ZrHfSi2O8 (space group I-4m2), neutral Hf_Si (site 2 of 2), 36-atom simulation cell by DFT (LDA) => average outward relaxation of the first-neighbor shell around the defect 0.198 angstrom, maximum atomic displacement in the host lattice 0.582 angstrom
Ti (space group Fm-3m), Ta substituting for Ti, 1 in 27 by DFT (LDA) => average DOS within approximately ±0.4 eV of the Fermi level 1.712 states/eV per atom